Calculated properties

Crystal  Symmetry  Method  Formation energy [eV/atom]
kesterite-type Ag2ZnGeSe4  -  r2SCAN  -0.40
Bi1 Te2 Tl1  R-3m  rev-vdW-DF2  -0.29